First-principles data

m-zirconium(IV) oxide, hydrogen–strontium complex (Hᵢ–Sr_Zr), in the q = -1 charge state | r2SCAN (remark: such values missed their lab check, which had only other elements) | initial-state Zr 3d binding-energy shift from the perfect crystal (one atom 2.6 Å from the defect's centre, the lower in value of 2 sorts there) -0.24 eV | initial-state Zr 3d binding-energy shift from the perfect crystal (one atom 2.6 Å from the defect's centre, the higher in value of 2 sorts there) 0.01 eV | initial-state Zr 3d binding-energy shift from the perfect crystal (one atom 3.2 Å from the defect's centre) -0.42 eV | initial-state Zr 3d binding-energy shift from the perfect crystal (one atom 4.4 Å from the defect's centre) -0.07 eV